Calculated properties

With transition-state theory on rev-vdW-DF2//r2SCAN+rVV10, we obtain for the etch step (*O)3SiF + H2O(g) → (*O)2SiF(OH) + *OH (H2O breaking the Si-O back bond) on amorphous SiO₂ surface bearing 1.4 free OH groups per square nanometer (attack on the 1.65 Å bond of the Si with pre-reaction bonds to F (1.58 Å) and O (1.63, 1.63, 1.65 Å), in a cell of 1.45 nm²) (remark: r2SCAN+rVV10 missed its lab check on barriers; a higher saddle may lie on the way; one patch of a glass that a learned potential made; one site of one small amorphous model; the barrier may be largely the molecule's release from another site; the surface is metastable, as it has a lower form) a log10 of the rate of crossing the barrier in s⁻¹ (from the gas at 1 Torr, per free site, 250 °C) of -3.6, a log10 of the rate of crossing the barrier in s⁻¹ (from the gas at 1 Torr, per free site, 600 °C) of -1.4, a log10 of the rate constant of crossing the barrier in s⁻¹ (from the adsorbed state, 25 °C) of -8.2, a log10 of the rate constant of crossing the barrier in s⁻¹ (from the adsorbed state, 250 °C) of 0.8 and a log10 of the rate constant of crossing the barrier in s⁻¹ (from the adsorbed state, 600 °C) of 5.5.

With LDA + Landauer transport, we obtain for Mn at the Σ3 (111)[1-10] symmetric tilt grain boundary (coherent twin) in fcc Ir (substituting for Ir, 1.3 solute atoms per nm²) (remark: the same calculation in r2SCAN missed its lab check on pure metals' clean boundaries; what a magnetic solute adds depends strongly on the functional; may not be converged) a specific resistance of one spin channel alone (spin up) of 0.238 fΩ m² and a specific resistance of one spin channel alone (spin down) of 0.342 fΩ m².